Simulation summary

| Crystal | Space group | Method | Remark | Result |
|---|---|---|---|---|
| In<sub>2</sub>Ti<sub>4</sub>CN | No. 164 | DFT (r2SCAN) | - | V/N 14.7 Å³ per atom |
| CrRuO4 | Cmmm | r²SCAN+U | - | real part of the relative permittivity at 633 nm 2.8; imaginary dielectric function ε<sub>2</sub>(633 nm) 5.0 |
| AlZnIr<sub>2</sub>Fe<sub>2</sub>Hf<sub>2</sub> | No. 115 | DFT (r2SCAN) | - | DOS at E<sub>F</sub> with SOC 0.27 per eV per atom; atomisation energy per atom including spin-orbit effects 5.43 eV per atom |
| PuSc<sub>2</sub>S<sub>4</sub> | No. 63 | DFT (r2SCAN) | - | Sc 3d PDOS per atom integrated over occupied states 1.7; Pu 6d PDOS per atom integrated over occupied states 1.9; Pu 5f PDOS per atom integrated over occupied states 5.5; barycentre of the filled part of the Pu 5f band referenced to the Fermi energy -0.77 eV; S 3p PDOS per atom integrated over occupied states 4.7; barycentre of the filled part of the S 3p band referenced to the Fermi energy -4.28 eV |
| Sn<sub>3</sub>AgTi<sub>5</sub> | No. 193 | DFT (r2SCAN) | - | average atomic basin volume of titanium from Bader analysis 12.6 Å^3; average atomic basin volume of silver from Bader analysis 20.2 Å^3; average atomic basin volume of tin from Bader analysis 27.8 Å^3 |
| Zr2GeTe | R3m | DFT (r2SCAN) | - | solar absorptance of an opaque sample 50 %; visible light transmission (VLT) through a 10 nm film 27 %; bandwidth of hyperbolic dispersion 0.00 eV; mean imaginary dielectric constant ε₂ due to interband transitions at wavelengths of 800 to 2500 nm 34 |
| Zr<sub>4</sub>N | No. 221 | DFT (r2SCAN) | - | DOS at the Fermi level 0.82 per eV per atom |
| BiCu3Ni4O12 | Im-3 | r²SCAN+U | - | compression modulus 201 GPa |
| Au<sub>2</sub>Pd<sub>5</sub>La | No. 139 | DFT (r2SCAN) | - | imaginary part of the dielectric constant due to interband transitions at 3 eV 13; imaginary part of the dielectric constant due to interband transitions at 5 eV 8.4 |
| Ba4La4Cu4O9(BO3)3 | Pmm2 | r²SCAN+U | - | partial DOS of Ba 5d states at E<sub>F</sub> per eV and Ba atom 0.001; partial DOS of La 5d states at E<sub>F</sub> per eV and La atom 0.005; partial DOS of La 4f states at E<sub>F</sub> per eV and La atom 0.004; partial DOS of Cu 3d states at E<sub>F</sub> per eV and Cu atom 0.34; partial DOS of B 2p states at E<sub>F</sub> per eV and B atom 0.00; partial DOS of O 2p states at E<sub>F</sub> per eV and O atom 0.029 |
| Mo<sub>3</sub>K<sub>2</sub>O<sub>10</sub> | No. 15 | DFT (r2SCAN) | - | average atomic basin volume of potassium from Bader analysis 20.1 Å^3; average atomic basin volume of molybdenum from Bader analysis 10.0 Å^3; average atomic basin volume of oxygen from Bader analysis 17.1 Å^3 |
| Al<sub>2</sub>ZrSc<sub>3</sub> | No. 123 | DFT (r2SCAN) | metallic, and in good metals electrons carry most of the heat | bulk modulus divided by modulus of rigidity 1.72; longitudinal speed of sound 6.17 km s⁻¹; shear-wave speed c<sub>s</sub> 3.53 km s⁻¹; average sound velocity 3.92 km s⁻¹; Θ<sub>D</sub> 424 K; κ<sub>min</sub> 0.97 W m⁻¹ K⁻¹ |
| HoRbSe<sub>2</sub> | No. 166 | r²SCAN+rVV10 shifted to the HSE06 gap | 4f levels left out | absorption threshold for vertical transitions at α = 1 μm⁻¹ 3.60 eV; calculated absorption onset energy minus bandgap 0.89 eV; absorption threshold for vertical transitions at α = 10 μm⁻¹ 3.66 eV; α<sub>dir</sub>(589 nm) 0.00 per μm; photovoltaic efficiency limit of a 0.5 μm film from direct optical transitions 0.6 % |
| La10Ga3Bi3 | P-62m | DFT (r2SCAN) | - | imaginary part of the dielectric constant due to interband transitions at 3 eV 9.7; imaginary part of the dielectric constant due to interband transitions at 5 eV 7.8 |
| Sn<sub>2</sub>NiY<sub>6</sub> | No. 189 | DFT (r2SCAN) | - | d(log moment)/d(log volume) -0.26; modulus of hydrostatic compression 61.9 GPa |
| Pb<sub>2</sub>Fr<sub>3</sub>F<sub>7</sub> | No. 139 | DFT (r2SCAN) | - | V/N 24.5 Å³ per atom |